Calculated properties

Within PBEsol on r²SCAN+rVV10 geometries, perovskite BaTiO3 with 3 La for Ba and 3 Al for Ti in 8 formula units (one quasi-random cell, stress-free, space group Cm, pseudocubic axes a ≤ b ≤ c) (remark: not checked against measurements) is found to have a mean Born effective charge of Ba along a of 2.92 e, a mean Born effective charge of Ba along b of 2.85 e, a mean Born effective charge of Ba along c of 2.85 e, a mean Born effective charge of La along a of 4.13 e, a mean Born effective charge of La along b of 4.37 e and a mean Born effective charge of La along c of 4.37 e.
perovskite SrTiO3 with 2 Sr replaced by Ba and 2 Ti by Zr in a supercell of 8 formula units (one quasi-random cell, stress-free, space group Cc, pseudocubic axes a ≤ b ≤ c) was studied in PBEsol on r²SCAN+rVV10 geometries (remark: not checked against measurements), where its mean Born effective charge of Ba along a equals 2.70 e, its mean Born effective charge of Ba along b equals 2.70 e, its mean Born effective charge of Ba along c equals 2.76 e, its mean Born effective charge of Sr along a equals 2.57 e, its mean Born effective charge of Sr along b equals 2.57 e and its mean Born effective charge of Sr along c equals 2.55 e.